DFT results

formula, space group, case, functional, remark, result
Al2ZnNiEu, "Fmm2, No. 42", -, hybrid DFT (HSE06), -, volume 19.1 Å³/atom
TlAuBa2O4, "P4/mmm, No. 123", -, DFT (PBEsol), -, volume 19.4 Å³/atom
BiLuO2S, "P3m1, No. 156", -, DFT (PBEsol), -, lowest optical phonon at the zone centre (negative if imaginary) 82.72 cm⁻¹; mean electronic relative permittivity 7.609; mean lattice thermal conductivity at 300 K 5.805 W/(m K); lattice thermal conductivity across the c axis at 300 K 6.110 W/(m K); lattice thermal conductivity along the c axis at 300 K 5.195 W/(m K); mean lattice thermal conductivity at 300 K with a single isotope of each element 5.810 W/(m K)
GaPdLaCa, "F-43m, No. 216", -, DFT (PBEsol), -, volume 23.5 Å³/atom
GaIn3N4, "P-43m, No. 215", -, HSEsol, doubtful: it includes the strain energy of another functional's geometry, energy of mixing from GaN and InN in the F-43m structure 33.11 meV/atom
Pt4Sc2YLaMg2, "C222, No. 21", -, vdW-DF-C09, doubtful: it includes the strain energy of another functional's geometry, formation energy -0.93 eV/atom
C4O6, "P21/c, No. 14", -, DSH, -, calculated band gap 7.12 eV
Sn3ZnLi2Ti6, "C2/m, No. 12", -, DFT (PBEsol), -, mean distance from Zn to its 12 nearest neighbours 2.872 Å; mean distance from Li to its 12 nearest neighbours 2.876 Å
Cu2NbHfSi4, "P4mm, No. 99", -, hybrid DFT (HSE06), -, calculated band gap 0.00 eV
Ti2HfS6, "P-31m, No. 162", ε_biax = -1% in the (0001) plane, rVV10, -, "energy relative to the unstrained cell 2.179 meV/atom; mean in-plane stress, positive in tension -1.717 GPa"
nickel(II) orthosilicate, "Fd-3m, No. 227", ε_biax = -0.8% in the (110) plane, optB88-vdW, -, magnetic moment 0.57 μB/atom
TiHf3O8, "C2/m, No. 12", -, hybrid DFT (HSE06), -, calculated band gap 4.19 eV